Computed values

Formula, Space group, System, Functional, Remark, Result
Ge (germanium), -, "silicon–sulfur defect pair (Si_{Ge}–S_{Ge}), at the measured lattice, charge +1, spin 1/2, about Cs symmetry, nucleus: Ge with 3 Ge at 2.42 Å, with the most spin", PBEsol on HSE06 geometries, -, net spin on the atom (in its Voronoi cell) 0.298 electrons
cuprite copper(I) oxide, -, "interstitial nickel atom, in the lowest-lying minimum on its diffusion path", HSE06, a rival form or path lies close; not checked against measurements, relaxation volume (charge 0) 5.8 Å³
β-Ga₂O₃(010) covered by 5.8 terminal OH and 5.8 bridging OH groups per nm², -, "etch step HBr(g) → Br (on 1 Ga) + H (on 1 OH) (HBr splitting its H-Br bond, starting over Ga and O), computational cell spanning 1.37 nm² in the surface plane", HSE06-D3(BJ)//r2SCAN+rVV10, not checked against measurements, adsorption energy before reaction (negative if bound) -0.40 eV
amorphous In-Zn oxide (In:Zn = 1:5), -, "H atom (of a hydroxyl; nearest O at 1.006 and 1.57 Å; its O has Zn at 1.97 Å (which has 4 O), Zn at 2.01 Å (4 O), Zn at 2.06 Å (4 O)) at interstitial H (charge +1; as a hydroxyl; nearest metals Zn at 2.2 Å, Zn at 2.3 Å, Zn at 2.4 Å, Zn at 2.5 Å and Zn at 2.6 Å)", r2SCAN, "such values missed their lab check, which had only other elements; a learned potential made the glass", quadrupole coupling C_Q of ²H 0.174 MHz; field-gradient asymmetry η 0.07
the gas-phase silylation Al(N(CH3)2)3 + Si2H6 → Al(N(CH3)2)2(SiH3) + SiH3N(CH3)2, -, -, r2SCAN-D4//ωB97X-D3(BJ), not checked against measurements, "activation enthalpy at 298 K (from separated reactants, singlet path) 42.9 kJ/mol"
tetragonal NbAl₃ (niobium trialuminide), "I4/mmm, no. 139", "D0_22, constant P = 4 GPa, tension ∥ [001], other stress components relaxed, stress and strain relative to the hydrostatically compressed cell", RPBE, not checked against measurements; in r2SCAN an instability sets in before the peak, ideal tensile strength (first peak of the true stress) 32.6 GPa; engineering tensile strain at the peak stress 25 %
GaP (gallium(III) phosphide), -, "platinum incorporated on the gallium sublattice, charge +1, spin 1, about Cs symmetry, nucleus: P with 1 Pt at 2.34 Å and 3 Ga at 2.38 to 2.39 Å, 2.34 Å from the atom with the most spin", DD-PBE0 on HSE06 geometries, the ground state is unsure; the isotropic part lacks core polarization, isotropic ³¹P hyperfine coupling a 97.4 MHz; axial ³¹P hyperfine coupling b (A∥ = a + 2b) 37.8 MHz
gaseous IrCp(NMe3), -, name: (cyclopentadienyl)(trimethylamine)iridium, binary-encounter-Bethe (BEB) theory on G0W0 levels//ωB97X-D3(BJ), not checked against measurements, peak total electron-impact ionization cross section 35.5 Å²; electron energy at the peak of the ionization cross section 67 eV